Task: estimate the DFT (PBEsol) result for Se substituting for S (site 4 of 5) in a sheet of Nb2W2MoS10 (1 in 20) (remark: doubtful).
Answer: work function Φ 5.79 eV

Task: estimate the AM05 result for FeSi-type AuBe(001) surface (9.3 Å film).
Answer: work function Φ 4.92 eV

Task: estimate the DFT (PBE) result for a nanosheet of PbSnSe2Te (R3m) (2 layers) (remark: doubtful).
Answer: work function Φ 5.89 eV

Q: What does DFT (PBEsol) give for a (110)-oriented surface of cadmium selenide (CdSe) (Fm-3m) (8.0 Å film)?
A: The work function Φ is 5.02 eV.